Ga2Rh3Mn (P-3m1) was studied in DFT-PBEsol, where its density of states within about 0.4 eV of the Fermi level equals 0.385 states/eV per atom, its spin polarisation near the Fermi level equals 39.36 % and its largest spin moment on one atom equals 3.630 μB. Within optB88-vdW, Pt9YMg2 (P4/mmm) is found to have a density of states within about 0.4 eV of the Fermi level of 0.773 states/eV per atom. AlNi3Co3Nb (Amm2) was studied in SOGGA, where its density of states within about 0.4 eV of the Fermi level equals 1.041 states/eV per atom, its spin polarisation near the Fermi level equals -34.10 % and its largest spin moment on one atom equals 0.834 μB. A lanthanum substitutional on barium in ReCaBa2O6 (Fm-3m) (1 in 8) was studied in r2SCAN+SOC, where its density of states within about 0.4 eV of the Fermi level equals 0.460 states/eV per atom. Within DFT-HSE06, a neutral titanium monovacancy (14-fold site) in pentatitanium trisilicide (I4/mcm) (32-atom cell) is found to have a density of states within about 0.4 eV of the Fermi level of 0.679 states/eV per atom. Within HISS, Zr5Te4 (I4/m) is found to have a density of states within about 0.4 eV of the Fermi level of 0.509 states/eV per atom. Sb substituting for Cr (site 2 of 2) in Cr4AuGeC2 (P-6m2) (1 in 16) was studied in HSEsol (remark: doubtful: the cells may be in different spin or electronic states, so their differences needn't come from the stated change), where its density of states within about 0.4 eV of the Fermi level equals 0.263 states/eV per atom and its net spin moment of the cell equals 44.63 μB. La3Ni2N3P2 (I4/mmm) was studied in DFT-r2SCAN, where its density of states within about 0.4 eV of the Fermi level equals 0.303 states/eV per atom. Within DFT-r2SCAN, a neutral lanthanum monovacancy (next to 7 Pt) in AuPt3La4 (Pmm2) (32-atom cell) is found to have a density of states within about 0.4 eV of the Fermi level of 0.728 states/eV per atom. La2IrGe3 (Fmmm) was studied in DFT-HSE06, where its density of states within about 0.4 eV of the Fermi level equals 0.319 states/eV per atom. A neutral rhodium monovacancy in PdPtRhNb (I-4m2) (32-atom cell) was studied in mTASK, where its density of states within about 0.4 eV of the Fermi level equals 0.568 states/eV per atom. TiTaPt2Cu4 (Pmm2) was studied in DFT-r2SCAN, where its density of states within about 0.4 eV of the Fermi level equals 0.610 states/eV per atom. A neutral nitrogen-on-sulfur antisite in SnSc4N2S (P-6m2) (32-atom cell) was studied in DFT-r2SCAN, where its density of states within about 0.4 eV of the Fermi level equals 0.333 states/eV per atom. Y substituting for La in La2Cu2O5 (Pbam) (1 in 8) was studied in DFT-r2SCAN, where its density of states within about 0.4 eV of the Fermi level equals 0.241 states/eV per atom. Within DFT-HSE06, a boron substitutional on carbon (next to 3 Hf and 3 Nb) in Ti3Nb2Hf2C7 (R-3m) (14.3% B) is found to have a density of states within about 0.4 eV of the Fermi level of 0.174 states/eV per atom. Within r2SCAN+rVV10, a neutral Ta-on-Pd antisite in Ta2PdSe6 (C2/m) (45-atom cell) is found to have a density of states within about 0.4 eV of the Fermi level of 0.230 states/eV per atom.